DFT results

Within HSE06, Cr₇Te₈ in C2/m is found to have a largest local magnetic moment (spin contribution) of 3.784 μB. RhSi4O10 in P4/ncc was studied in HSE06+D3, where its largest local magnetic moment (spin contribution) equals 1.854 μB. NiMoF₆ in R-3 was studied in PBEsol+SOC, where its largest local magnetic moment (spin contribution) equals 1.516 μB and its magnitude of the largest atomic orbital magnetic moment equals 0.149 μB. Within HSE06, KNiGaF₆ in P312 (two-up, one-down spin sequence) is found to have a largest local magnetic moment (spin contribution) of 1.788 μB. Within r2SCAN, IrIn₂BiO₈ in Cmmm (biaxially strained by +0.8% in the (001) plane) is found to have a largest local magnetic moment (spin contribution) of 1.139 μB, a total energy per atom referenced to zero strain of 1.155 meV atom⁻¹ and an average in-plane stress (tensile positive) of 2.136 GPa. uranium(V,VI) oxide in Cmmm (relaxed from Cmmm) was studied in HSE12s, where its largest local magnetic moment (spin contribution) equals 0.851 μB. Within PBE+U, SrV₃Mn₄O₁₂ in R-3 is found to have a largest local magnetic moment (spin contribution) of 3.950 μB. SrMg₂NiF₈ in P2/m (spin spiral, turn angle 120°) was studied in LDA, where its largest local magnetic moment (spin contribution) equals 1.642 μB and its energy relative to the FM-initialized state equals -1.189 meV per Ni atom. CrSiO₃ in Pmma was studied in PBEsol+SOC (remark: not the ground state), where its largest local magnetic moment (spin contribution) equals 3.580 μB and its magnitude of the largest atomic orbital magnetic moment equals 0.014 μB. Within WC, La₃FeO₆ in Cmc2₁ (ferromagnetic configuration) is found to have a largest local magnetic moment (spin contribution) of 3.688 μB. Within HSE06, CdFeC₂O₆ in R-3 (ferromagnetic configuration) is found to have a largest local magnetic moment (spin contribution) of 3.711 μB. LaNiO₆Br in P312 (parallel spins) was studied in TASK, where its largest local magnetic moment (spin contribution) equals 1.689 μB. MnS6F2 in C2/m (spins ferromagnetic) was studied in r2SCAN, where its largest local magnetic moment (spin contribution) equals 4.456 μB. Y₂MnZrS₆ in R3 was studied in HSE06, where its largest local magnetic moment (spin contribution) equals 4.509 μB. Within r2SCAN, Ba₂NiF₆ in P-3m1 is found to have a largest local magnetic moment (spin contribution) of 1.745 μB. When Ba2NiF6 (tetragonal, I4/mmm) is measured, the ordered moment is 1.9 μB (for Ni, 4.2 K). Ba₂NbMoO₆ in Fm-3m (external pressure of 10 GPa) was studied in vdW-DF2 (remark: not the ground state; doubtful), where its largest local magnetic moment (spin contribution) equals 0.266 μB.